Calculated properties

Mn2CrSbO6 (R3) (temperature: 300) was studied in Boltzmann equation in r²SCAN+U (remark: without scattering by spins), where its average lattice thermal conductivity at 300 K (r2SCAN+U) equals 9.40 W/mK, its lattice thermal conductivity along the least conductive direction at 300 K (BTE, r2SCAN+U) equals 6.89 W/mK and its ratio of maximum to minimum directional lattice thermal conductivity at 300 K from the Boltzmann transport equation with r2SCAN+U equals 1.54.